amorphous InGaZnO4 of low density (5.24 g/cm³), O atom (of a hydroxyl; neighbours Zn at 2.12 Å (which has 4 O), In at 2.29 Å (5 O), In at 2.60 Å (6 O); H at 0.986 Å; 0.99 Å from the defect) at interstitial H (charge +1; as a hydroxyl; nearest metals Zn at 2.6 Å, Zn at 2.6 Å, In at 2.8 Å, In at 2.9 Å and Ga at 3.2 Å)
functional: r²SCAN
remark: such values missed their lab check; a learned potential made the glass
¹⁷O QCC (C_Q): -5.01 MHz
quadrupolar asymmetry: 0.43